Cu4BeZnGe2Se6Te2 (Pm) (-0.8% (001) biaxial strain) was studied in PET-OMat-S (machine-learned potential), where its strain-induced change in total energy equals 1.120 meV atom⁻¹ and its average in-plane stress (σxx + σyy)/2 (tensile > 0) equals -0.968 GPa.
Within BEEF-vdW, famatinite-type In0.75Ga0.25As (+3% [001] uniaxial strain) is found to have a strain-induced change in total energy of 3.913 meV atom⁻¹ and a stress along the uniaxial loading direction (positive for tension) of 1.517 GPa.